Calculated properties

Crystal	Case	Functional	Remark	Result
thermal ALD of HfSi on Si-terminated HfSi(210) (axes b < c < a) from Hf(N(CH3)2)4, then Si3H8	doses: 10 Pa for 2 s then 100 Pa for 10 s, with 5 s purges	a mean-field microkinetic model on r2SCAN+rVV10//rev-vdW-DF2 (worse than guessing on published processes)	this model missed its lab check; growth from the precursor alone may be false; the model has no sink for the precursor's carbon, so any that stays limits growth; saturation is unsure, as dense layers rebuild the surface; no growth of HfSi, with solid C favoured; that may be false, as this functional puts deposition too far uphill; not yet steady	net Hf deposition per ALD cycle at 400 °C 0.0050 atoms/nm²; net Si deposition per ALD cycle at 400 °C 0.010 atoms/nm²
thermal atomic layer deposition of HfN from HfCl₄ followed by NH₃ on the mixed Hf/N-terminated HfN(100) surface	doses: 10 Pa for 2 s then 100 Pa for 10 s, with 5 s purges	a mean-field microkinetic model on rev-vdW-DF2 (worse than guessing on published processes)	this model missed its lab check; the model lacks some of a nitride's states, so a lack of growth may be false; saturation is unsure, as dense layers rebuild the surface; no growth of HfN; that may be false, as this functional puts deposition too far uphill	net Hf deposition per ALD cycle at 100 °C 0.00 atoms/nm²; net N deposition per ALD cycle at 100 °C 0.00 atoms/nm²; net Hf deposition per ALD cycle at 200 °C 0.00 atoms/nm²; net N deposition per ALD cycle at 200 °C 0.00 atoms/nm²; net Hf deposition per ALD cycle at 300 °C 0.00 atoms/nm²; net N deposition per ALD cycle at 300 °C 0.00 atoms/nm²